We ran DD-PBE0 + transition-state theory with r2SCAN prefactors on an interstitial H2 molecule in amorphous InGaZnO4 (mean over sites beside voids) (remark: a learned potential made the glass; not checked against measurements) and found that its decimal logarithm of the lowest-barrier H2 hopping rate per second at 100 °C, charge 0 is -0.7, its decimal logarithm of the lowest-barrier H2 hopping rate per second at 250 °C, charge 0 is 3.1 and its decimal logarithm of the lowest-barrier H2 hopping rate per second at 400 °C, charge 0 is 5.1.